IrV3N (Pm-3m, no. 221) was studied in PET-OMat-S (machine-learned potential) (remark: without LO-TO splitting), where its top zone-centre optical mode equals 719 cm^-1.
Sn4Co (Ccce, no. 68) was studied in DFT-LDA, where its computed energy gap equals 0.00 eV.
Within DFT (PBEsol), RhCoTiSi (Cmmm, no. 65) (10 GPa) is found to have an electronic DOS in a window of about ±0.4 eV centered on the Fermi energy of 0.633 states/eV per atom.
H-type lanthanum pyrosilicate (+1.5% [010] uniaxial strain) was studied in DFT (r2SCAN), where its longest Si bond length in the first coordination shell equals 1.671 angstrom and its average Poisson strain equals -0.222 %.
ordered Al0.5Ga0.5N (P3m1, no. 156) (+2.4% [11-20] uniaxial strain, lateral dimensions fixed) was studied in SCAN0, where its computed smallest valence-to-conduction band gap at the same k-point equals 4.542 eV.
C12H14N4O6Zn (P-1, no. 2) (2 GPa) was studied in r2SCAN+D3(BJ) (remark: without LO-TO splitting), where its top zone-centre optical mode equals 3421 cm^-1.
Within PET-OMat-S (machine-learned potential), Sr3FeRuO8 (R3m) (remark: without LO-TO splitting) is found to have a top zone-centre optical mode of 836 cm^-1.
Within rev-vdW-DF2, Sb2CuTe4 (P3m1) is found to have an E_form of 0.05 eV/atom.